TiNbCuAl5 (space group P4/mmm) | PET-MAD-S 1.6 (machine-learned potential) (remark: without LO-TO splitting) | highest Γ-point phonon frequency 359 1/cm
WMo2N3 (space group P-3m1, no. 164) | PET-OMAD-S (machine-learned potential) (remark: without LO-TO splitting) | highest Γ-point phonon frequency 630 1/cm
TiVMnCo (space group P4mm) | PET-OMat-S (machine-learned potential) (remark: without LO-TO splitting) | highest Γ-point phonon frequency 348 1/cm
MnCuPtGa (space group F-43m, no. 216) | PET-OMat-S (machine-learned potential) (remark: without LO-TO splitting) | highest Γ-point phonon frequency 206 1/cm